First-principles data

Q: What does ωB97X-D3(BJ) give for the protonolysis channel of the gas-phase TaF5 + HN(CH3)2 reaction leading to Ta(N(CH3)2)F4 + HF?
A: The Ta-N distance (new bond in the first product) is 1.93 Å, the Ta-N Mayer bond order (new bond in the first product) is 1.24, the Hirshfeld charge on the Ta in the first product is 0.91 e, the H-F distance (new bond in the second product) is 0.93 Å and the H-F Mayer bond order (new bond in the second product) is 0.97.

Q: What does ωB97X-D3(BJ) give for gaseous Ta(NtBu)Br2 (name: dibromo(tert-butylimido)tantalum)?
A: The Ta-N distance is 1.741 Å, the Ta-Br distance (center to ligand) is 2.452 Å, the Br-Ta-Br angle is 134 degrees and the Br-Ta-N angle is 113 degrees.

Q: What does ωB97X-D3(BJ) give for gaseous Ta(NtBu)⁺ (singlet, cation of: (tert-butylimido)tantalum) (remark: a ground state's spin is unsure)?
A: The Ta-N distance is 1.696 Å.

Q: What does ωB97X-D3(BJ) give for gaseous Ta(NMe2)2⁺ (singlet, cation of: bis(dimethylamido)tantalum) (remark: a ground state's spin is unsure)?
A: The Ta-N distance (center to ligand) is 1.891 Å and the N-Ta-N angle is 123 degrees.

Task: estimate the ωB97X-D3(BJ) result for gaseous Ta(NEt2)3⁺ (doublet, cation of: tris(diethylamido)tantalum).
Answer: Ta-N distance (center to ligand) 1.928 Å and N-Ta-N angle 119 degrees

Q: What does ωB97X-D3(BJ) give for gaseous Ta(NtBu)(OH) (name: (tert-butylimido)(hydroxo)tantalum)?
A: The Ta-N distance is 1.743 Å, the Ta-O distance is 1.881 Å and the N-Ta-O angle is 115 degrees.

Task: estimate the ωB97X-D3(BJ) result for gaseous Ta(NtBu)Cl3 (name: (tert-butylimido)trichlorotantalum).
Answer: Ta-N distance 1.734 Å, Ta-Cl distance (center to ligand) 2.296 Å, Cl-Ta-Cl angle 112 degrees and Cl-Ta-N angle 107 degrees